[r2SCAN meta-GGA] alpha-quartz silica, nearest-neighbor Naᵢ–Zr(Si) pair, charge state +1 (remark: such values missed their lab check): O 1s binding energy shift relative to defect-free bulk in the initial-state approximation (single atom 1.4 Å from the defect centre) = 0.79 eV, O 1s binding energy shift relative to defect-free bulk in the initial-state approximation (single atom 1.5 Å from the defect centre) = 0.80 eV, Si 2p binding energy shift relative to defect-free bulk in the initial-state approximation (single atom 2.8 Å from the defect centre) = 0.71 eV, O 1s binding energy shift relative to defect-free bulk in the initial-state approximation (single atom 2.9 Å from the defect centre) = 0.44 eV, O 1s binding energy shift relative to defect-free bulk in the initial-state approximation (single atom 3.1 Å from the defect centre) = 0.44 eV, O 1s binding energy shift relative to defect-free bulk in the initial-state approximation (single atom 3.3 Å from the defect centre) = 1.04 eV
[HSE06 + one-dimensional multiphonon theory] monoclinic gallium oxide, V(O), 3-fold Ga-coordinated O site, mean distance 1.87 Å, total magnetic moment 1 μB for q = +1 and 0 μB for q = 0, metastable configuration for q = +1 (remark: one charge is never the lowest (negative U); the host also self-traps holes; such values missed their lab check badly, and real capture can be far faster): hole capture cross-section σ_p at 300 K via direct multiphonon emission, defect charge q = 0 before capture = 9e-17 cm², hole capture cross-section σ_p at 150 K via direct multiphonon emission, defect charge q = 0 before capture = 5.7e-17 cm², hole capture cross-section σ_p at 450 K via direct multiphonon emission, defect charge q = 0 before capture = 1.5e-16 cm², hole capture coefficient C_p at 300 K by direct multiphonon capture, initial charge state 0 = 5.4e-10 cm³/s, E_a(σ_p) near 300 K, q = 0 before capture = 0.03 eV
[rev-vdW-DF2//r2SCAN+rVV10] initially bare Al(111), after adsorbing 29.0 O per nm², removal of one surface atom as AlO(g), 0.83 nm² cell (remark: not checked against measurements; a rebuilt layer, which a real surface needn't reach; an upper bound): lowest-energy removal cost among the sites examined, any ligands taken off the surface = 7.27 eV
[r2SCAN meta-GGA] amorphous In-Ga-Zn oxide (In:Ga:Zn = 1:3:2), O atom (bonded to 1 In, 1 Ga and 1 Zn; 1.63 Å from the defect) at interstitial H (charge -1; as a hydroxyl; nearest metals Ga at 2.4 Å, Ga at 2.5 Å, Zn at 2.6 Å, Zn at 2.7 Å and In at 2.8 Å) (remark: such values missed their lab check; a learned potential made the glass; metals trap two of the electrons, and in HSE06 such forms are almost never as stable as charge +1): NQCC C_Q for ¹⁷O = -4.62 MHz, electric field gradient asymmetry parameter = 0.77
[DFT (PBEsol)] anatase-phase TiO₂ with 1 Ti replaced by Al and 1 O replaced by F in a cell of 8 formula units, T = 0 K, single domain, strain fixed at the zero-stress geometry, most favorable configuration found, SG Cm, ideal anatase cell axes, a ≤ b (remark: the same calculation in r2SCAN+rVV10 missed its lab check): average static permittivity ⟨ε_s⟩ = 43.4, static k-value in the a direction = 54.7, ε_b(0) = 51.3, c-axis static dielectric constant = 24.0
[r2SCAN-D4//PBE0-D3(BJ)] gas-phase reaction P(OMe)3 → PH(OMe)2 + HCHO (remark: not checked against measurements): ΔH_298K for the reaction = 165.0 kJ mol⁻¹
[r2SCAN meta-GGA] low-density amorphous InGaZnO₄ (5.53 g/cm³), Zn atom (bonded to 5 O; 3.59 Å from the defect) at interstitial H (charge -1; as a hydroxyl; nearest metals In at 2.5 Å, Ga at 2.5 Å, Ga at 2.6 Å, Zn at 2.6 Å and In at 3.1 Å) (remark: such values missed their lab check; a learned potential made the glass; metals trap two of the electrons, and in HSE06 such forms are almost never as stable as charge +1; includes a lasting rearrangement of the glass): ⁶⁷Zn C_Q = -23.9 MHz, electric field gradient asymmetry parameter = 0.60
[RPBE + transition-state theory with r2SCAN vibrations] Si adatom on IrSi(010) (MnP-type, Ir/Si-terminated), without surface reconstruction (remark: the same calculation in r2SCAN missed its lab check on pure metals' adatoms; the perfect crystal would probably distort at 0 K; this ideal face wouldn't be stable in equilibrium; the crystal distorts easily, so it may depend on the cell; may not be converged with the cell's size): log10 surface mass diffusivity δD [cm³/s], stoichiometric crystal, across [100], 100 °C = -31.6, log10 surface mass diffusivity δD [cm³/s], stoichiometric crystal, across [100], 300 °C = -23.6, log10 surface mass diffusivity δD [cm³/s], stoichiometric crystal, across [100], 400 °C = -21.4
[RPBE] GB diffusion of P in the Σ5 (310)[001] symmetric tilt GB of fcc Cu (remark: the same calculation in r2SCAN missed its lab check; may depend on the cell's width): E_a along [13̄0], with any defect formation energy included = 1.25 eV, activation energy in the easiest direction minus the bulk value = -0.77 eV, segregation-corrected activation energy difference, Q_gb + E_seg − Q_bulk (easiest direction) = -1.42 eV
[PBE0-D3(BJ)//ωB97X-D3(BJ)] gas-phase dissociative electron attachment e⁻ + SiMe2(tBu) → SiMe2⁻ + tBu (remark: not checked against measurements): thermodynamic energy threshold E_thr at 0 K = 1.78 eV
[ωB97X-D3(BJ)] gaseous ZrCpF3⁺, doublet, cation of: (cyclopentadienyl)trifluorozirconium: max. bond angle F-Zr-F = 114 deg
[scalar-relativistic r2SCAN] single gas-phase pair of neutral Ca and Xe atoms, lowest potential curve found, separated-atom asymptote set to zero (remark: not checked against measurements): two-body interaction energy at 1.2 Å separation = 95.72 eV, two-body interaction energy at 1.3 Å separation = 68.70 eV, two-body interaction energy at 1.4 Å separation = 50.10 eV, two-body interaction energy at 1.5 Å separation = 36.83 eV, two-body interaction energy at 1.6 Å separation = 26.75 eV, two-body interaction energy at 1.8 Å separation = 14.25 eV
[ωB97M-V//ωB97X-D3(BJ)] gas-phase dissociative attachment (e + HfCl₃(NC₄H₈) → NC₄H₈⁻ + HfCl₃), ligand: pyrrolidino (remark: not checked against measurements): thermodynamic energy threshold E_thr at 0 K = 3.69 eV
[r2SCAN + T-matrix and Boltzmann transport] wurtzite ZnO in P63mc, Mo on Zn's site, charge +4, no free-carrier scattering, 1e20 defects/cm³, 300 K, relaxation-time approximation (remark: this method missed its lab check on dopants that give free carriers; the defect's scattering is probably a little low; the change in the bonds probably reaches beyond the atoms calculated; rough, as a distortion around the defect is nearly unstable): upper cutoff frequency for 50% of the cumulative phonon thermal conductivity = 1.9 THz, phonon MFP Λ at κ_cum/κ_L = 50% = 19 nm
[rev-vdW-DF2] RhCl(CO)₂* → RhCl(CO)* + CO* on Rh(111) with 7.9 CO/nm² preadsorbed, in-plane cell area 1.01 nm² (remark: this method missed its lab check on clean surfaces' barriers): change in apparent activation energy relative to the clean surface, both measured from the gas phase = 1.38 eV
[RPBE//rev-vdW-DF2] SiH₂Cl₂(a) → SiHCl₂(a) + H(a) on NiSi(111)-Ni/Si: apparent activation barrier, referenced to the gas-phase reactant = 0.48 eV
[DFT-LDA] perovskite SrTiO3 with 4 Ca for Sr in 8 formula units, one quasi-random cell, stress-free, space group Pmm2, pseudocubic axes a ≤ b ≤ c (remark: not checked against measurements): lattice constant a = 3.803 Å, lattice constant b = 3.806 Å, unit-cell edge length c = 3.859 Å, volume per formula unit = 55.86 Å3
[HSE06//r2SCAN+rVV10] fluorinated monoclinic HfO2(001), with 7.6 bridging F per nm², after replacing 1.9 O per nm² by 2 F each, 1.05 nm² cell (remark: the starting surface has a lower form): vacuum-referenced valence-band maximum (VBM) of the slab = -9.59 eV, conduction band minimum of the slab relative to vacuum = -3.69 eV
[PBEsol + Landauer transport] Σ11 (113)[1-10] symmetric tilt grain boundary in fluorite CoSi2 (remark: the same calculation in r2SCAN missed its lab check on pure metals' clean boundaries): area-specific resistance = 1.85 fΩ m², average electron reflection coefficient = 60.0 %, G/A (Landauer) = 0.3240 ×10¹⁵ S/m²
[r2SCAN+rVV10] amorphous SiC:H with a hydrogen content of 42 at.% (simulation cell Si₄₀C₄₄H₆₀), reaction Si-H + H2O → Si-OH + H2 of one molecule with one Si-H bond, at one bond of length 1.49 Å chosen for a low saddle-point energy, nearest-neighbour distances of the attacked Si 1.49 Å (H) and 1.86, 1.90, 1.92 Å (C), leaving H coordinated to 1 Si (remark: not checked against measurements; the glass is a bond-switching model): pre-reactive complex energy relative to the separated reactants (free molecule and empty glass) = -0.43 eV
[PBEsol + defect scattering theory] Al₂Lu in Fd3̄m, Cᵢ (remark: not checked against measurements): residual resistivity per atomic percent in the dilute limit = 23.4 μΩ cm per at.%
[DFT (PBEsol)] Ba-substituted perovskite SrTiO₃ (1 Ba on Sr sites per 4 formula units), (001) film clamped to the lattice of SrRuO3, space group Pm, pseudocubic axes a ≤ b (remark: not checked against measurements; for one orientation of the dopants; omits the quantum motion that keeps real SrTiO3 non-polar; includes local shifts around the defects): avg. Ti polar shift ∥ a = 0.027 Å, mean Ti polar displacement along the b axis = 0.027 Å, average Ti polar off-centering along c = 0.098 Å
[CCSD(T)//PBE0-D3(BJ)] gas-phase reaction CH3NCHC(CH2)OH → CH2NCHC(CH2)OH + H (remark: not checked against measurements): ΔH_298K of reaction = 355.5 kJ mol⁻¹
[rev-vdW-DF2] the reaction Mo((CH3)3CN)2Cl2* + Al(CH3)3* → Mo((CH3)3CN)2Cl* + Al(CH3)3Cl* on Mo(110) (remark: this method puts whole depositions too far uphill; a pose with a barely broken bond is lower): reaction energy for separately adsorbed reactants and products = 1.04 eV
[a collision-limit estimate on PBE0-D3(BJ)] gas-phase reaction Sc(mmp)3 → Sc(mmp)2 + mmp, mmp: 1-methoxy-2-methyl-2-propoxo (remark: not checked against measurements): upper-limit estimate of log10(k_∞ / s⁻¹) at T = 200 °C = -35.3, upper-limit estimate of log10(k_∞ / s⁻¹) at T = 300 °C = -25.3, upper-limit estimate of log10(k_∞ / s⁻¹) at T = 400 °C = -18.3
[DFT (PBEsol)] HfZrO4 in Pc, He migration by the interstitial mechanism, an ordered alloy, path: the lowest for long-range travel within one plane, charge 0 (remark: a rival form or path lies close; not checked against measurements): pressure derivative of the migration barrier, dE_m/dP = -2.1 Å3, ∂E_m/∂ε_biax in the (001) plane, tensile strain positive = 107 meV/%, strain coefficient of the migration energy under uniaxial tension along [100] = -7 meV/%
[HSE06 hybrid DFT] zinc-blende InP in F-43m, Cl on P's site: (+2/0) thermodynamic transition level above the valence band edge = 1.34 eV, (+2/0) thermodynamic transition level below the conduction band edge = 0.08 eV
[RPBE//PBE0-D3(BJ)] the gas-phase reaction Ru(cymene)(tmm) → Ru(cymene) + tmm, cymene: p-cymene, tmm: trimethylenemethane (remark: not checked against measurements; a species has a lower, rearranged form): ΔH_298K of reaction = 435.6 kJ mol⁻¹
[TASK] interstitial H near the interface of amorphous HfO2 on amorphous In3GaZn2O8, 0.2 Å into the amorphous HfO2 from interface 1, bonded to 1 O at charge +1, bonded to 1 In + 1 Zn at charge -1 (remark: one site in one model; shallow levels aren't counted): q(E_F = E_VBM), a-In₃GaZn₂O₈ = 1 e, stable defect charge for the Fermi level at the bottom of the conduction band of amorphous In₃GaZn₂O₈ = -1 e
[RPBE//r2SCAN+rVV10] otherwise H-covered Si(001)-2×1, reaction AsH2C(CH3)3(g) → AsHC(CH3)3* + H* (dissociative adsorption) at the two atoms of one dimer (bare Si and bare Si), 2.36 nm² cell (remark: r2SCAN+rVV10 missed its lab check on barriers): forward reaction barrier from the adsorbed state = 0.33 eV, ΔE‡ measured from the infinitely separated reactants = 0.02 eV, activation energy of the reverse reaction = 1.64 eV
[transition-state theory on optB88-vdW//r2SCAN+rVV10] clean W(110) surface, reaction C2H3O2* + H2O → AcOH + OH* at a full inhibitor layer of acetic acid (bound by AcOH → C2H3O2* + ½ H2; 7.4 per nm²), supercell area 1.48 nm², p_gas = 10 Pa (remark: r2SCAN+rVV10 missed its lab check on layers' densities and losses; a higher saddle may lie on the way; an unconfirmed saddle; an upper limit): Arrhenius activation energy at 250 °C, relative to the adsorbed state = 2.33 eV, log10[k(250 °C)/s⁻¹] for the adsorbed precursor state reacting = -11.1, log10 of the back-reaction rate constant in s⁻¹ at 250 °C = 1.7, log10 of the probability of reaction per gas-surface collision at 250 °C = -25.9
[a collision-limit estimate on ωB97M-V//PBE0-D3(BJ)] the gas-phase reaction BMe(NH2)2 → B(NH2)2 + Me (remark: not checked against measurements): upper-limit estimate of log10(k_∞ / s⁻¹) at T = 200 °C = -30.7, upper-limit estimate of log10(k_∞ / s⁻¹) at T = 300 °C = -22.1, upper-limit estimate of log10(k_∞ / s⁻¹) at T = 400 °C = -16.1